clean Ru(101̄0) surface, (dimethylamino)trimethylsilane adsorbed, 0.92 nm² cell
functional: transition-state theory on optB88-vdW//r2SCAN+rVV10
remark: not checked against measurements; its electronic state is in doubt; r2SCAN+rVV10's magnetism here may be an artefact
Arrhenius activation energy of molecular desorption at 250 °C: 1.58 eV
decadic logarithm of the molecular desorption rate constant in s⁻¹ at 150 °C: 0.2
decadic logarithm of the molecular desorption rate constant in s⁻¹ at 250 °C: 3.8
decadic logarithm of the molecular desorption rate constant in s⁻¹ at 350 °C: 6.2
decadic logarithm of the molecular desorption rate constant in s⁻¹ at 450 °C: 8.0

clean W(110) surface, tetrakis(ethylmethylamido)hafnium adsorbed on a full inhibitor layer of aniline (bound by aniline → C6H6N* + ½ H2; 2.0 per nm²), less one molecule per cell,, 1.48 nm² cell
functional: transition-state theory on optB88-vdW//r2SCAN+rVV10
remark: not checked against measurements; with estimated vibrations
Arrhenius activation energy of molecular desorption at 250 °C: 1.71 eV
decadic logarithm of the molecular desorption rate constant in s⁻¹ at 150 °C: 3.7
decadic logarithm of the molecular desorption rate constant in s⁻¹ at 250 °C: 7.7
decadic logarithm of the molecular desorption rate constant in s⁻¹ at 350 °C: 10.3

amorphous Si₃N₄ film surface with NH₂ and NH site densities of 4.3 and 4.3 nm⁻², respectively, tricarbonyl(cycloheptatriene)molybdenum adsorbed on a full inhibitor layer of acetic acid (bound by AcOH + NH2* → C2H3O2* + NH3; 4.3 per nm²), less one molecule per cell,, 1.16 nm² cell
functional: transition-state theory on optB88-vdW//r2SCAN+rVV10
remark: not checked against measurements; one patch of a glass that a learned potential made; the slab has a lower form; with estimated vibrations
Arrhenius activation energy of molecular desorption at 250 °C: 0.95 eV
decadic logarithm of the molecular desorption rate constant in s⁻¹ at 150 °C: 6.7
decadic logarithm of the molecular desorption rate constant in s⁻¹ at 250 °C: 8.8
decadic logarithm of the molecular desorption rate constant in s⁻¹ at 350 °C: 10.3

OH-terminated amorphous Al₂O₃ (7.2 OH nm⁻²), Mo(CO)6 adsorbed on a full inhibitor layer of ethanol (bound by EtOH + OH* → C2H5O* + H2O; 5.4 per nm²), less one molecule per cell,, 1.11 nm² cell
functional: transition-state theory on r2SCAN+rVV10
remark: not checked against measurements; one patch of a glass that a learned potential made; the slab has a lower form; with estimated vibrations
Arrhenius activation energy of molecular desorption at 250 °C: 0.64 eV
log10(ν_des / s⁻¹) for desorption of the intact molecule at 250 °C: 17.2
decadic logarithm of the molecular desorption rate constant in s⁻¹ at 150 °C: 9.6
decadic logarithm of the molecular desorption rate constant in s⁻¹ at 250 °C: 11.1
decadic logarithm of the molecular desorption rate constant in s⁻¹ at 350 °C: 12.0

OH-terminated amorphous SiO₂ (4.1 OH nm⁻²), MoOCl4 adsorbed on a full inhibitor layer of trimethoxy(propyl)silane (bound by Si(nPr)(OMe)3 + H* → SiC5H13O2* + CH4O; 2.8 per nm²), less one molecule per cell,, 1.45 nm² cell
functional: transition-state theory on optB88-vdW//r2SCAN+rVV10
remark: not checked against measurements; one patch of a glass that a learned potential made; the slab has a lower form; with estimated vibrations
Arrhenius activation energy of molecular desorption at 400 °C: 1.08 eV
decadic logarithm of the molecular desorption rate constant in s⁻¹ at 250 °C: 6.1
decadic logarithm of the molecular desorption rate constant in s⁻¹ at 400 °C: 8.5
decadic logarithm of the molecular desorption rate constant in s⁻¹ at 550 °C: 9.9